DFT results

Within rev-vdW-DF2//r2SCAN+rVV10, the reaction H(g) + H* → H2(g) (abstraction by a radical) at a surface N atom on GaN(000-1) with adsorbed H (θ(H) = 3/4, in-plane cell area 1.05 nm²) (remark: r2SCAN+rVV10 missed its lab check on barriers) is found to have a barrier height referenced to the adsorbed state of 0.17 eV, a ΔE‡ measured from the infinitely separated reactants of 0.06 eV, a reverse barrier height with respect to the products in their adsorbed state of 0.19 eV and an overall kinetic barrier for reaction and desorption (largest cumulative climb between any state and a later one) of 0.17 eV.